Computed values

4H-SiC(0001), with one H on each top Si atom, after adsorbing 24.4 O per nm², removal of one surface atom as SiH(g), 0.98 nm² supercell / rev-vdW-DF2//r²SCAN+rVV10 (remark: not checked against measurements; a rebuilt layer, which a real surface needn't reach; an upper bound; on the hexagonally stacked one of this polytype's two terraces) / energy required for removal at the least strongly held site found, any ligands being taken from the surface 10.43 eV